compound & symmetry & functional & result \\
\hline
HfCr2C2 & R-3m & GGA-PBEsol & theoretical density 9.519 g/cm³; average nearest-neighbour interatomic distance 2.021 angstrom; unit cell dimension a 2.996 angstrom; unit cell dimension c 20.63 angstrom; ⟨d$_{NN}$⟩ (Cr site, 3-fold coordination) 1.958 angstrom \\
CoMn & Pnma & r²SCAN & theoretical density 9.383 g/cm³; average nearest-neighbour interatomic distance 2.389 angstrom; unit cell dimension a 4.200 angstrom; unit-cell edge length b 3.883 angstrom; unit cell dimension c 4.942 angstrom; ⟨d$_{NN}$⟩ (Mn site, 12-fold coordination) 2.425 angstrom \\